An atomically thin sheet of MoS$_4$W (-0.5% biaxial strain in its plane) was studied in LDA, where its EA equals 4.16 eV.